Pd2Co3Pt2Ni [I-4m2], -1.5% biaxial strain in the (100) plane | HSE06 hybrid DFT | magnetic moment per atom 1.1 μB/atom
Cu4Zn2SiGeS8 [C2], +2% [010] uniaxial strain | BEEF-vdW | m_e* 0.22 m_e
MgTi2O4 [Cmcm] | r2SCAN meta-GGA | volume per atom 10 Å3/atom
TiNi2Pt [P4/mmm] | r2SCAN meta-GGA | C13 167.4 GPa | C33 332.4 GPa | C44 143.2 GPa | isotropic Poisson ratio (VRH) 0.283 | polycrystalline longitudinal elastic wave velocity v_l 5.692 km s⁻¹ | polycrystalline shear wave velocity 3.130 km s⁻¹
Cd2Ge2Sb3P [C2] | DFT (PBEsol) | cell length a 13.26 Å | b 6.237 Å | unit-cell edge length c 6.140 Å | calculated density 5.584 g/cm³ | mean nearest-neighbour (NN) spacing 2.515 Å | angle between the a and c axes of the conventional cell 116.2 degrees
dinickel germanide [P-62m], +2% equibiaxial strain in (0001) | rev-vdW-DF2 | density of electronic states g(E) within roughly 0.2 eV on either side of the Fermi level 0.450 states/eV per atom
Sc5Co4Ga [P4/mmm] | optB88-vdW | density of electronic states g(E) within roughly 0.2 eV on either side of the Fermi level 0.542 states/eV per atom | spin polarization near E_F 16.13 % | maximum local spin moment 0.447 μB
Ga4BP5 [R3m] | HSE06 hybrid DFT | computed band gap E_g 1.4 eV
NpPd5Al2 [I4/mmm] | PBEsol+SOC (remark: not the ground state) | magnetic moment per atom 0.4 μB/atom
Cd2HgS3 [Imm2] | GAM | θ_D^el 199.2 K
C5H8S3 [C2/c] | HSE06+D3 | calculated density 1.399 g/cm³ | mean nearest-neighbour (NN) spacing 1.238 Å | cell length a 11.64 Å | b 7.733 Å | unit-cell edge length c 9.208 Å | angle between the a and c axes of the conventional cell 109.8 degrees
TlAlPo2 [I4/mcm], +4.5% equibiaxial strain in (001) | r2SCAN meta-GGA | volume per atom 36 Å3/atom
Mg2ScAs2 [P-3m1], (10-10) biaxial strain, ε_∥ = -3%, ε_⊥ = 0 | vdW-DF-cx | density of electronic states g(E) within roughly 0.2 eV on either side of the Fermi level 0.426 states/eV per atom
LiYNiSn [F-43m] | DFT (PBEsol) | incompressibility 90 GPa
Au2InSb2 [P63/mmc], cell parameters taken from Au2InBi2 | DFT (PBEsol) (remark: doubtful) | density of electronic states g(E) within roughly 0.2 eV on either side of the Fermi level 0.386 states/eV per atom
YVS4 [I41/a] | r2SCAN meta-GGA | computed band gap E_g 0.7 eV